* SrAu8Zn4 (I4/mmm): r2SCAN density 13.83 g/cm^3, E_hull (compound itself excluded from the hull) -1 meV atom⁻¹, E_coh per atom 3.03 eV per atom, total density of states (TDOS) at E_F 0.27 per eV per atom
* barium platinum silicide BaPt3Si (P4mm): the bands' velocities (r2SCAN, with PBEsol's spin-orbit correction) Drude plasma frequency calculated with r2SCAN 3.15 eV
* thallium magnesium iodide Tl4MgI6 (Im-3m): r2SCAN+rVV10 density 5.63 g/cm^3, E_hull (compound itself excluded from the hull) 87 meV atom⁻¹, E_coh per atom 2.59 eV per atom
* Zr8C3O2 (C2/m), (100) facet: r2SCAN WF 4.11 eV
* zirconium platinum nitride Zr4Pt2N (Fd-3m): r2SCAN transport spin polarization (negative if minority spins dominate) 0.00 %, minimum directional plasma frequency 1.03 eV, maximum plasma frequency over all directions 1.03 eV, ρ_0λ 103.5 10⁻¹⁶ Ω m², ρλ along the best axis 103.5 10⁻¹⁶ Ω m², resistivity–mean free path product along the least favorable axis 103.5 10⁻¹⁶ Ω m²
* FeYSbO6 (C2): r2SCAN heat of formation -2.18 eV per atom
* Nb-Mn-Co compound NbMnCo4 (F-43m): r2SCAN+DMFT at 600 K with a fixed double counting, paramagnetic, from the conductivity under 0.5 eV ħω_p (DMFT, σ(ω) integrated from 0 to 0.5 eV) 4.76 eV
* Ti-Nb-Hg compound Ti2NbHg (P4/mmm): r2SCAN magnetic moment per atom 0.00 μB per atom
* TiGe2O6 (C2/c): r2SCAN+U magnetic moment per atom 0.00 μB per atom
* Ga4CdSb4Se (R3m): r2SCAN+rVV10 B_0 55 GPa
* Y2Mg3Zn3 (R3m), (11-20) surface: r2SCAN WF 3.85 eV
* Dy-Mn compound Dy6Mn23 (Fm-3m): r2SCAN, with independent particles k (film, λ = 193 nm) 1.66, n_film(193 nm) 1.25, film thickness required to reach an optical density of 3 at 193 nm 67 nm
* platinum germanide Pt2Ge3 (Pnma): r2SCAN+rVV10 density 11.62 g/cm^3, E_hull (compound itself excluded from the hull) -21 meV atom⁻¹, E_coh per atom 5.29 eV per atom, total density of states (TDOS) at E_F 0.20 per eV per atom
* Sr3Zn2P4 (C2/m): r2SCAN mean atomic volume 22.9 Å3/atom
* SnHgCu2SeS3 (Cm), temperature: 300: PBEsol (remark: without scattering by electrons) lattice thermal conductivity along the most conductive direction at room temperature from the Boltzmann transport equation with PBEsol 2.49 W m-1 K-1, PBEsol-BTE mean phonon thermal conductivity at room temperature neglecting phonon-isotope scattering 2.22 W m-1 K-1, a-axis lattice thermal conductivity at room temperature (BTE, PBEsol) 2.44 W m-1 K-1, lattice thermal conductivity along the b axis at room temperature from the Boltzmann transport equation with PBEsol 2.49 W m-1 K-1, c-axis lattice thermal conductivity at room temperature (BTE, PBEsol) 1.95 W m-1 K-1
* cesium vanadium oxide Cs2V5O13 (I4mm): r2SCAN B_0 19 GPa